Computed values

With DFT-PBE, we obtain for orthorhombic Na$_{2}$BiSbS$_{3}$Se (Pmm2, No. 25) (2:2 superlattice) a formation energy of -0.65 eV per atom. With AM05, we obtain for trigonal IrPt$_{2}$Cu$_{3}$ (P3m1, No. 156) (remark: doubtful: it includes the strain energy of another functional's geometry) a formation energy of 0.04 eV per atom. With MACE-MPA-0 (machine-learned potential), we obtain for hexagonal tin carbide (SnC) (P6$_{3}$mc, No. 186) a formation energy of 0.74 eV per atom. Calculations on Li2Mg2BiAs (P21/m) (2 + 2 superlattice) with DFT (LDA) (remark: doubtful: it includes the strain energy of another functional's geometry) yield a formation energy of -0.55 eV per atom. Calculations on rutile germanium oxide with DFT-PBEsol yield a formation energy of -1.79 eV per atom. In the lab, it shows a formation enthalpy of -580.2 kJ/mol (crII, 298.15 K). Calculations on In2PAs (P-4m2) with DFT-PBE yield a formation energy of -0.23 eV per atom. Calculations on WMoS4 (P-6m2) with DFT (LDA) (remark: doubtful: it includes the strain energy of another functional's geometry) yield a formation energy of -1.06 eV per atom. Calculations on La2SbF2Br (P4mm) with DFT-PBE yield a formation energy of -2.60 eV per atom. Calculations on MgCdPbZnTe4 (Cm) (1 + 1 superlattice) with DFT-PBE yield a formation energy of -0.47 eV per atom. Calculations on an atomically thin sheet of molybdenum(IV) sulfide (MoS$_{2}$) with DFT (LDA) yield a formation energy of -1.04 eV per atom. With DFT-PBEsol, we obtain for trigonal AgNiPdSn (P3m1, No. 156) a formation energy of 0.04 eV per atom. Calculations on tetragonal NiAuMgZn (P4/mmm, No. 123) (2:2 superlattice) with DFT-PBE yield a formation energy of -0.28 eV per atom. Calculations on tetragonal AgCuIn$_{2}$Se$_{2}$S$_{2}$ (P$\bar{4}$, No. 81) (2:2 superlattice) with DFT-PBE yield a formation energy of -0.44 eV per atom. With DFT-PBEsol, we obtain for hexagonal YGe$_{2}$ (P6/mmm, No. 191) a formation energy of -0.57 eV per atom. With DFT-PBE, we obtain for TaNbAsP (Pmn21) (2 + 2 superlattice) a formation energy of -0.80 eV per atom. Calculations on PbGePAs (Cm) with DFT-PBE (remark: doubtful: it includes the strain energy of another functional's geometry) yield a formation energy of 0.13 eV per atom.